TiPt2PdSi4 (Pm), -1.5% biaxial strain in the (001) plane by r2SCAN meta-GGA => a-axis length 5.471 Å, cell length b 3.470 Å, c-axis lattice parameter 6.313 Å, ρ_calc 9.100 g/cm3, mean nearest-neighbour distance 2.450 Å, shortest Si–neighbor distance in the first coordination shell 2.410 Å